Simulation summary

* ramanite-(Cs) (CsB5O6(OH)4·2H2O): r²SCAN+rVV10 mean electron mass 0.57 m_e
* orthorhombic Li5Au6Sn (space group Immm, No. 71): DFT (r2SCAN) calculated band gap with spin-orbit coupling 0.00 eV
* epsilon-Bi2O3 (space group Pccn, No. 56): GW (G₀W₀@r²SCAN) calculated band gap 3.6 eV; vs experimental value: Bi2O3 (α, monoclinic, P21/c): band gap = 2.8 eV
* Sr2Ga3Si2 (space group C2/m): DFT (r2SCAN) interband ε2 (3 eV) 17, interband ε2 (5 eV) 6.2
* C34H32N4O8Zn2 (space group P-1): hybrid DFT (HSE06) calculated band gap 4.2 eV
* orthorhombic Mg3Pt2Zn (space group Cmmm, No. 65): DFT (r2SCAN) nearest neighbours (Mg–Pt) 2.70 Å, nearest neighbours (Mg–Zn) 2.75 Å
* ZnGeAs2 (space group R3m): DFT (r2SCAN) mean interband ε2 from 800 to 2500 nm 7.4
* RbLiAc2O4 (space group Cmcm): DFT (r2SCAN) energy of formation -2.8 eV/atom
* orthorhombic Sr2Pd3Sb2As (space group Immm, No. 71): DFT (r2SCAN) mean Bader charge (Sr) 1.44 e, mean Bader charge (Pd) -0.58 e, mean Bader charge (Sb) -0.13 e, mean Bader charge (As) -0.88 e
* orthorhombic Ba8RhPd3 (space group C222, No. 21): DFT (r2SCAN) states at the Fermi level 0.59 per eV per atom
* tetragonal CrMnRh2 (space group P4/mmm, No. 123): DFT (r2SCAN) quadrupole coupling size (Mn) 5.64 MHz, highest NQR line (Mn) 1.69 MHz, field gradient Vzz (Rh) 2.40 ×10²¹ V/m², field gradient's asymmetry (Rh) 0.09
* orthorhombic Ra2CuO3 (space group Immm, No. 71): hybrid DFT (HSE06) calculated least direct gap 2.92 eV, calculated band gap with spin-orbit coupling 2.48 eV
* orthorhombic Zr2RhSi (space group Pmc2_1, No. 26): DFT (r2SCAN) permittivity at 633 nm (ε1) -0.77, permittivity at 633 nm (ε2) 27
* trigonal Sc3Rh2Ir (space group P-3m1, No. 164): DFT (r2SCAN) mean Bader charge (Sc) 1.60 e, mean Bader charge (Rh) -1.42 e, mean Bader charge (Ir) -1.95 e
* cubic ZrFeRhGa (space group F-43m, No. 216): DFT (r2SCAN) net moment 0.0 μB/atom
* monoclinic C4H4Br2CuN8O6 (space group P2_1/c, No. 14): r²SCAN+rVV10 electrons per atom (filled shells, N 2p) 3.0, band centre from the valence band top (filled shells, N 2p) -5.42 eV, electrons per atom (filled shells, H 1s) 0.7, band centre from the valence band top (filled shells, H 1s) -7.75 eV, electrons per atom (filled shells, Br 4p) 2.4, band centre from the valence band top (filled shells, Br 4p) -6.81 eV